* RuVO2F6 (Amm2): r2SCAN+rVV10 largest atomic magnetic moment 1.42 μB, μ_0M_s 0.00 T, energy change from FM to the most stable non-FM ordering -56 meV per magnetic atom
* L21 Fe<sub>2</sub>TaAl: DFT-r2SCAN theoretical smallest valence-to-conduction band separation at the same k-point 0.78 eV
* Sr2HfSiO6 (Fm-3m): DFT-r2SCAN calculated density 6.85 g/cm³, energy above the convex hull of competing phases 80 meV per atom, energy of cohesion 6.55 eV atom⁻¹
* SnS (P1), no spin: r2SCAN+rVV10 formation energy -0.51 eV atom⁻¹; vs measured: SnS (herzenbergite, Pnma): formation enthalpy = -24 kcal/mol
* In<sub>8</sub>W<sub>7</sub>Se<sub>22</sub> (P-6, No. 174): DFT-r2SCAN calculated density 6.40 g/cm³, energy above the convex hull of competing phases 38 meV per atom, energy of cohesion 4.13 eV atom⁻¹
* Y<sub>7</sub>Zr<sub>8</sub>N<sub>16</sub> (R-3m, No. 166): DFT-r2SCAN net magnetization 0.00 Bohr magnetons per atom
* SrNiCu (Imma, No. 74): r2SCAN+rVV10 net magnetization 0.00 Bohr magnetons per atom
* CeBiHf<sub>10</sub>O<sub>24</sub>(001) surface (P1, No. 1), on: anion: DFT-r2SCAN adsorption energy of atomic hydrogen on a surface anion -2.24 eV
* Sr<sub>2</sub>Al<sub>2</sub>O<sub>5</sub> (Ima2, No. 46): DFT-r2SCAN formation energy -3.21 eV atom⁻¹
* MnSnTe<sub>2</sub> (R-3m, No. 166): r2SCAN+rVV10 calculated density 6.34 g/cm³, energy of cohesion 3.36 eV atom⁻¹, DOS at E<sub>F</sub> 0.042 per eV per atom
* Mg<sub>16</sub>TcAs<sub>7</sub>N<sub>24</sub> (Pm, No. 6): r2SCANh theoretical band-gap energy 1.23 eV
* alpha-PbO2-type magnesium difluoride: DFT-r2SCAN calculated density 3.22 g/cm³, energy above the convex hull of competing phases 7 meV per atom, energy of cohesion 4.98 eV atom⁻¹; vs measured: MgF2 (P42/mnm): density = 3.148 g/cm³ (theoretical density), cohesive energy = 4.91 eV per atom (heats of formation)
* Ca<sub>3</sub>Pt<sub>2</sub> (C2/m, No. 12): DFT-r2SCAN volume per atom 25.6 A^3/atom
* Ni<sub>5</sub>N (Cmmm, No. 65): DFT-r2SCAN (remark: the magnetic order is undecided) largest atomic magnetic moment 0.88 μB, μ_0M_s 0.00 T, absolute DOS spin polarization at E<sub>F</sub> 0.00 %, energy change from FM to the most stable non-FM ordering -1 meV per magnetic atom
* TiVO<sub>4</sub> (C2/m, No. 12): r2SCAN+U volume per atom 10.2 A^3/atom
* La<sub>4</sub>FeCo<sub>3</sub>Si<sub>4</sub> (P-42m, No. 111): DFT-r2SCAN largest atomic magnetic moment 1.52 μB, μ_0M_s 0.02 T, absolute DOS spin polarization at E<sub>F</sub> 30 %
* CuNi<sub>3</sub>Te<sub>4</sub>(112) surface (C2/m, No. 12), non-spin-polarized: r2SCAN+rVV10 surface energy per unit area 0.47 J m-2
* Pd<sub>5</sub>Tl<sub>3</sub>(011) surface (Pmma, No. 51): DFT-r2SCAN work function 4.34 eV
* MgVO3 (P-1): DFT-r2SCAN shear modulus G 89 GPa, Young's modulus 228 GPa
* ZnIn2SnN4 (Pmn21), (210) surface: r2SCAN+rVV10 surface energy per unit area 1.69 J m-2
* Zr<sub>36</sub>In<sub>18</sub>N<sub>19</sub> (P3m1, No. 156): DFT-r2SCAN calculated density 7.37 g/cm³, energy above the convex hull of competing phases 44 meV per atom, energy of cohesion 5.85 eV atom⁻¹, DOS at E<sub>F</sub> 0.37 per eV per atom
* vanadium(IV) oxide(M1) (P2<sub>1</sub>/c, No. 14): DFT-r2SCAN ⟨γ⟩_Wulff 0.41 J m-2, fractional area of the dominant set of symmetry-equivalent faces on the Wulff polyhedron 84 %, Wulff shape flatness 1.06, degree of elongation of the equilibrium particle shape 3.19, degree of sphericity of the equilibrium crystal habit 0.72, nanoparticle formation energy (size 5 nm) -2.582 eV atom⁻¹
* Rb<sub>2</sub>Mg<sub>2</sub>W<sub>3</sub>O<sub>12</sub>(110) surface (P2<sub>1</sub>3, No. 198): DFT-r2SCAN (remark: perhaps lowered by a distortion) surface energy per unit area 0.48 J m-2
* In<sub>5</sub>Bi<sub>2</sub> (C2/m, No. 12), interstitial H: r2SCAN+rVV10 binding energy of a single interstitial H atom -0.52 eV, ΔV on adding one H atom 17.8 Å³, change in total magnetic moment of the cell on adding one H atom 0.00 μB